When orthorhombic Ag2 Ge1 S1 Te2 (#36) is calculated with r²SCAN, the mean distance from Te to its nearest neighbour is 2.548 Å. When monoclinic Ba1 Sr1 Te4 Ti1 (#11) is calculated with HSE06, the mean distance from Te to its nearest neighbour is 2.581 Å. We ran r2SCAN+D3(BJ) on monoclinic Bi2 Ge2 Se5 Te1 (#8) and found that its mean distance from Te to its nearest neighbour is 2.576 Å and its mean distance from Se to its nearest neighbour is 2.371 Å. When monoclinic Te3 Ti1 (#11) is calculated with r2SCAN+D3(BJ), the mean distance from Te to its nearest neighbour is 2.805 Å.